DFT results

## reaction in which HF2⁻, accompanied by NH4⁺, splits the Si–N bond of the silicon nitride model fragment SiF3-NHSiH3 in an aqueous medium, 3 extra explicit H2O, [preassociated etchant] = 1 M, associative mechanism
ωB97M-V/SMD//B3LYP-D4 results
remark: this method missed its lab check; no saddle was found, so a constrained structure stands in for it
Eel(TS4, Si–N cleavage) − Eel(separated reactants): -105.4 kJ/mol

## wet-etch step in which aqueous H2PO4⁻ breaks the Si-O bond of the SiO2 cluster model SiF3-OSi(OH)3, plus 3 explicit H2O, etchant conc. 1 M, proceeding associatively
ωB97M-V/SMD//B3LYP-D4 results
remark: this method missed its lab check
ΔE_elec of hydrogen-transfer TS4 relative to infinitely separated reactants: -68.3 kJ/mol
electronic energy change from the separate reactants to the fourth intermediate (adduct): -77.6 kJ/mol
electronic energy ΔE of transition state 5 (Si–O scission) with respect to the free reactants: -68.0 kJ/mol
Eel(product complex) − Eel(separated reactants): -90.3 kJ/mol

## aqueous cleavage of the Sn-O bond of Sn(CH3)(OH)2-OSn(OH)2CH3 (a cluster model of a tin-oxo resist) by two HF, 3 additional explicit water molecules, 1 M preassociated etchant, incoming ligand binds to the metal first
ωB97M-V/SMD//B3LYP-D4 results
remark: this method missed its lab check; includes the metal's uptake of water; the metal may hold too few waters; forms with a further bridge, which can be much lower, were left out
electronic energy of the fourth transition state relative to the separated reactants (3 H transfers): -116.9 kJ/mol
electronic energy of the fourth intermediate relative to the separated reactants (with the bond whole and a new group other than water on the metal): -148.0 kJ/mol
electronic energy ΔE of transition state 5 (Sn–O scission) with respect to the free reactants: -106.1 kJ/mol
Eel(product complex) − Eel(separated reactants): -121.4 kJ/mol

## wet-etch step in which aqueous OH⁻ breaks the Si-O bond of the SiO2 cluster model SiF3-OSi(OH)2F, plus 3 explicit H2O, etchant conc. 1 M, proceeding associatively
ωB97M-V/SMD//B3LYP-D4 results
remark: this method missed its lab check
electronic energy of the fourth transition state relative to the separated reactants (Si-O breaks and 3 H transfers): -115.2 kJ/mol
Eel(product complex) − Eel(separated reactants): -179.8 kJ/mol

## Ge–O bond breaking by HF(aq) in the oxide of SiGe modeled as a GeF3-OSiH3 cluster, plus 3 explicit H2O, etchant conc. 1 M, proceeding associatively
ωB97M-V/SMD//B3LYP-D4 results
remark: this method missed its lab check
ΔE_elec of hydrogen-transfer TS4 relative to infinitely separated reactants: -97.5 kJ/mol
electronic energy change from the separate reactants to the fourth intermediate (adduct): -98.6 kJ/mol
electronic energy ΔE of transition state 5 (Ge–O scission) with respect to the free reactants: -71.2 kJ/mol
Eel(product complex) − Eel(separated reactants): -119.6 kJ/mol

## acid attack by aqueous H3O⁺ on the silicon nitride model cluster Si(NHSiH3)2(NH2)-NH2 with hydrolysis of its Si–N bond, plus 3 explicit H2O, etchant conc. 1 M, proceeding associatively
ωB97M-V/SMD//B3LYP-D4 results
remark: this method missed its lab check
Eel(TS4, Si–N cleavage) − Eel(separated reactants): -112.4 kJ/mol
Eel(product complex) − Eel(separated reactants): -184.8 kJ/mol

## aqueous cleavage of the Sn-O bond of Sn(CH3)(OH)2-OSn(OH)2CH3 (a cluster model of a tin-oxo resist) by oxalic acid, 3 additional explicit water molecules, 1 M etchant, pathway in which the metal first binds the incoming group
ωB97M-V/SMD//B3LYP-D4 results
remark: this method missed its lab check; includes the metal's uptake of water; the metal may hold too few waters; forms with a further bridge, which can be much lower, were left out
Eel(TS4, Sn–O cleavage) − Eel(separated reactants): -117.6 kJ/mol
Eel(product complex) − Eel(separated reactants): -127.6 kJ/mol